The (Al_C–Al_C) defect complex in diamond (C) (charge +1, spin 1/2, about Cs symmetry, nucleus: C with 3 C at 1.50 to 1.53 Å and 1 Al at 1.86 Å, 2.8 Å from the atom with the most spin, mean of 2 alike) was studied in r2SCAN on HSE06 geometries (remark: in a test radical the isotropic part was over 25% off the all-electron value), where its isotropic ¹³C hyperfine coupling a equals 15.9 MHz and its axial ¹³C hyperfine coupling b (A∥ = a + 2b) equals 8.28 MHz.
The (Si_C–Si_C) defect complex in 4H-SiC (4H polytype, charge +1, spin 1/2, on the hexagonal site of C and the hexagonal site of C, about Cs symmetry, nucleus: C with 4 Si at 1.81 to 1.91 Å, 3.23 Å from the atom with the most spin) was studied in r2SCAN on HSE06 geometries (remark: in a test radical the isotropic part was over 25% off the all-electron value), where its isotropic ¹³C hyperfine coupling a equals 2.75 MHz and its axial ¹³C hyperfine coupling b (A∥ = a + 2b) equals 2.44 MHz.